HSE06 hybrid DFT run on vacant C site near the interface of SiO2 on 4H-SiC(11-20), on the 4H-SiC side, 2.3 Å from interface 1, site with 4 Si nearest neighbors (remark: one site in one model; the carrier is trapped on other atoms nearby; involves a charge that breaks a bond of the interface's own; this method missed its lab check) finished: isotropic C-13 hyperfine coupling of the atom with the most spin (charge state +1) = 56.4 MHz
HSE06 hybrid DFT run on C on O's site with added H near the interface of amorphous Al2O3 on amorphous In3GaZn2O8, 5.3 Å into the amorphous In3GaZn2O8 from interface 1 (remark: one site in one model; its depth differs with its charge; this method missed its lab check) finished: isotropic C-13 hyperfine coupling of the atom with the most spin (charge state +4) = 75.5 MHz
HSE06 hybrid DFT run on C on Hf's site near the interface of amorphous HfO2 on amorphous SiO2, 0.1 Å into the amorphous SiO2 from interface 2, at a site bonded to 7 O (remark: one site in one model; this method missed its lab check) finished: isotropic C-13 hyperfine coupling of the atom with the most spin (charge state -3) = 53.6 MHz